1. near-interface N_O plus H in an a-HfO2/a-InGa3Zn2O8 stack, 2.3 Å deep in a-InGa3Zn2O8, measured from interface 1: HISS (remark: one site in one model; a metastable level in HSE06; the same calculation in HSE06 missed its lab check) transition level above valence band of amorphous InGa3Zn2O8 (+2/+1) 2.80 eV, transition level above valence band of amorphous InGa3Zn2O8 (+1/0) 1.30 eV